First-principles data

r2SCAN predicts that Cr_Ga at the As core of the 90° Shockley partial dislocation in GaAs [F4̄3m] (Burgers vector 1/6⟨112⟩, line along ⟨110⟩, glide plane (111), core structure: glide set, with the double-period reconstruction, one defect per 16.0 Å of line) (remark: not checked against measurements) has a charge transition level ε(+1/0) in the bulk, relative to the VBM of 0.17 eV and a charge transition level ε(0/-1) in the bulk, relative to the VBM of 0.65 eV. r2SCAN predicts that interstitial Ti at the Lomer edge dislocation in Si [Fd-3m] (Burgers vector 1/2⟨110⟩, line along ⟨110⟩, glide plane (001), core structure: 5/7 ring, one defect per 15.4 Å of line) (remark: not checked against measurements; the crystal between the cell's cores is strongly sheared) has an ε(+1/0) − E_VBM,bulk at the core of 0.26 eV and a charge transition level ε(+1/0) in the bulk, relative to the VBM of 0.69 eV. r2SCAN predicts that Ni on Si's site at the C core of the basal 30° Shockley partial in SiC [P63mc] (4H polytype, Burgers vector 1/3⟨1-100⟩, line along ⟨11-20⟩, glide plane (0001), core structure: glide set, with its core atoms paired along the line, one defect per 12.3 Å of line) (remark: not checked against measurements) has an ε(0/-1) − E_VBM,bulk at the core of 1.05 eV, a charge transition level ε(+1/0) in the bulk, relative to the VBM of 0.33 eV, a charge transition level ε(0/-1) in the bulk, relative to the VBM of 0.77 eV and a charge transition level ε(-1/-2) in the bulk, relative to the VBM of 2.13 eV.